{"formula": "LiRhS4", "sg": "P21/c, no. 14", "xc": "r2SCAN", "remark": "may be too low, without LO-TO splitting", "high-frequency edge of the phonon DOS [cm⁻¹]": 496}